DFT results

Pb2RuSnO6 [Pmm2] | DFT (PBE) | net magnetic moment μ: 0.2 μB/atom